First-principles data

[r2SCAN shifted to the HSE06 gap] K2SnAs2O6 (P-3m1): index of refraction at 589 nm for light polarized perpendicular to the c-axis = 1.89, refractive index at 589 nm for light polarized along c = 1.78
[r2SCAN] Mg2InGa3 (C2/c): E_form = -0.04 eV atom⁻¹
[r2SCAN] PbTiTaO6 (P-31c): volume = 12.8 Å³/atom
[r2SCAN] MgNiSb (Pnma): imaginary part of the interband dielectric function at 3 eV = 12, imaginary part of the interband dielectric function at 5 eV = 9.8
[HSE06] CdIn2CrCl6 (I4/m): calculated bandgap = 2.51 eV
[r2SCAN+U] Co2O(AsO4) (Pnnm): electron effective mass m* = 1.70 m₀
[r2SCAN] Mg8Mn (I4/mmm): normalized volume derivative of the magnetic moment, (V/M)(dM/dV) = 0.28, bulk modulus B = 40.3 GPa
[r2SCAN] Ce2Rh3Be (R-3m): magnetic moment per atom = 0.19 μB per atom
[r2SCAN+rVV10 shifted to the HSE06 gap] MgTe (magnesium telluride) (Cmcm): n∞ = 2.20, electronic part of the relative permittivity (εel) = 4.86, n(589 nm) = 2.33, long-wavelength Δn = 0.064, birefringence Δn at 589 nm = 0.075, Abbe number = 13
[r2SCAN] ScCu5Au6 (Cmmm): calculated Eg (with SOC) = 0.00 eV
[r2SCAN] TaCoGa (P-62m): magnetization = 0.28 T, spin polarization P at the Fermi energy = 10 %
[r2SCAN] BaMg2Ag4Zn (R-3m): imaginary part of the interband dielectric function at 0.5 eV = 66, imaginary part of the interband dielectric function at 0.75 eV = 42, imaginary part of the interband dielectric function at 1 eV = 33, imaginary part of the interband dielectric function at 1.25 eV = 32, imaginary part of the interband dielectric function at 1.5 eV = 25, imaginary part of the interband dielectric function at 2 eV = 11